r2SCAN meta-GGA predicts that In2Ga3P4As (Imm2) (remark: doubtful: it includes the strain energy of another functional's geometry) has an energy of formation of -0.4 eV/atom.

HSE06 hybrid DFT gives PdNiCuIn2 (P3m1) an energy of formation of -0.2 eV/atom.

DFT (PBEsol) gives Mn4FePtNi4 (P4/m) an energy of formation of 0.0 eV/atom.

PET-OMAD-S (machine-learned potential) predicts that Nb2W3Mo6 (C2/m) has an energy of formation of 0.0 eV/atom.